With r2SCAN, we obtain for GaP (space group F-43m) doped with 3.9×10²⁰ cm⁻³ Mg occupying 1.56% of the Ga sublattice (periodic doping, neutral charge state, lattice vectors held at pristine r2SCAN values, -43m symmetry at the dopant) (remark: not checked against measurements) a ⟨dNN⟩ around Mg of 2.456 Å, a Mg off-centering distance of 0.00 Å and a mean NN distance dNN of the replaced atom (undoped host) of 2.361 Å.